Relaxed structures from a DFT study of 4H-SiC (P63mc) with Zn on 2.78% of the C sites (1.3×10²¹ cm⁻³); periodic array of neutral dopants, site beside 4 Si (hexagonal), at the undoped r2SCAN lattice

They can include metastable forms, forms that only their symmetry keeps from distorting, and reference structures, such as a clean host or a free molecule. Many lattices were held, and may come from another functional.

A doped cell (35 C, 36 Si and 1 Zn atoms, net moment 0.2 μB), relaxed in r2SCAN on the undoped crystal's lattice:
72
Lattice="9.2335 0 0 -4.6167 7.9964 0 0 0 10.0772" pbc="T T T"
Si 4.617 2.665 0.014
Zn 0 0 1.823
C 3.109 0.009 1.885
C 6.125 0.009 1.885
C 1.562 2.688 1.885
C 4.617 2.665 1.903
C 7.672 2.688 1.885
C 0 5.331 1.886
C 3.07 5.3 1.885
C 6.163 5.3 1.885
Si 3.079 1.778 2.533
Si 6.154 1.778 2.533
Si -1.538 4.443 2.519
Si 1.538 4.443 2.519
Si 4.617 4.441 2.533
Si 0 7.107 2.519
Si 0 1.992 2.635
Si -2.892 7 2.635
Si 2.892 7 2.635
C 3.075 1.775 4.426
C 6.159 1.775 4.426
C -1.537 4.444 4.407
C 1.537 4.444 4.407
C 4.617 4.446 4.426
C 0 7.105 4.407
C 0 1.826 4.485
C -3.036 7.083 4.485
C 3.035 7.083 4.485
Si 0 0 5.006
Si 4.617 2.665 5.048
Si 0 5.331 5.041
Si -1.549 2.686 5.063
Si 1.549 2.686 5.063
Si -3.065 5.312 5.063
Si 3.065 5.312 5.063
Si -1.517 7.995 5.063
Si 1.517 7.995 5.063
C 0 0 6.902
C -1.547 2.683 6.927
C 1.547 2.683 6.927
C 4.617 2.665 6.936
C -3.066 5.315 6.927
C 0 5.331 6.929
C 3.066 5.315 6.927
C -1.519 7.994 6.927
C 1.519 7.994 6.927
Si 1.562 0.902 7.506
Si 7.671 0.902 7.506
Si 4.617 6.193 7.506
Si 4.617 0.893 7.577
Si 0 3.554 7.559
Si 3.082 3.551 7.577
Si 6.151 3.551 7.577
Si -1.539 6.219 7.559
Si 1.539 6.219 7.559
C 1.582 0.913 9.364
C 7.652 0.913 9.364
C 4.617 6.17 9.364
C 4.617 0.889 9.466
C 0 3.553 9.454
C 3.078 3.554 9.466
C 6.155 3.554 9.466
C -1.54 6.22 9.454
C 1.54 6.22 9.454
Si 0 0 9.785
Si 3.07 0.002 10.067
Si 6.164 0.002 10.067
Si 1.537 2.657 10.067
Si 7.696 2.657 10.067
Si 0 5.331 10.075
Si 3.084 5.337 10.067
Si 6.15 5.337 10.067

A doped cell (35 C, 36 Si and 1 Zn atoms), relaxed in r2SCAN on the undoped crystal's lattice:
72
Lattice="9.2335 0 0 -4.6167 7.9964 0 0 0 10.0772" pbc="T T T"
Si 3.078 0.005 0.013
Si -1.539 2.664 0.005
Si 1.543 2.663 0.013
Si 4.613 2.663 0.013
Si -3.079 5.332 0.005
Si 0.001 5.332 0.005
C 0.048 0.028 1.794
C 6.108 0.028 1.794
C 3.078 5.276 1.794
C 1.538 2.666 1.895
C 4.618 2.666 1.895
C 7.695 2.662 1.897
C 0.003 5.333 1.897
C 6.153 5.333 1.897
C -1.539 7.995 1.895
Si 3.078 7.108 2.218
Si 0.004 1.764 2.507
Si 3.078 1.777 2.516
Si 6.152 1.764 2.507
Si -1.539 4.442 2.524
Si 1.552 4.446 2.507
Si 4.604 4.446 2.507
Si -3.087 7.118 2.507
Si 0.009 7.118 2.507
Zn 3.078 7.108 4.334
C 0.012 1.801 4.411
C 3.078 1.777 4.414
C 6.144 1.801 4.411
C -1.539 4.442 4.417
C 1.524 4.421 4.411
C 4.632 4.421 4.411
C -3.052 7.106 4.411
C -0.026 7.106 4.411
Si 3.078 0.007 5.045
Si -1.539 2.666 5.04
Si 1.545 2.662 5.045
Si 4.611 2.662 5.045
Si -3.078 5.331 5.04
Si 0 5.331 5.04
Si 0.186 0.107 5.173
Si 5.97 0.107 5.173
Si 3.078 5.116 5.173
C 3.078 0.001 6.929
C -1.539 2.667 6.925
C 1.54 2.665 6.929
C 4.616 2.665 6.929
C -3.077 5.33 6.925
C -0.001 5.33 6.925
C 0.036 0.021 7.012
C 6.119 0.021 7.012
C 3.078 5.289 7.012
Si 1.567 0.905 7.594
Si 4.588 0.905 7.594
Si 7.695 0.899 7.57
Si 3.078 3.521 7.594
Si 0.001 3.553 7.563
Si 6.155 3.553 7.563
Si -1.539 6.22 7.563
Si 1.529 6.214 7.57
Si 4.626 6.214 7.57
C 7.695 0.896 9.447
C 1.533 6.216 9.447
C 4.623 6.216 9.447
C 1.567 0.905 9.452
C 4.589 0.905 9.452
C 3.078 3.522 9.452
C 0.002 3.553 9.458
C 6.154 3.553 9.458
C -1.539 6.222 9.458
Si 0.025 0.015 10.028
Si 6.13 0.015 10.028
Si 3.078 5.302 10.028
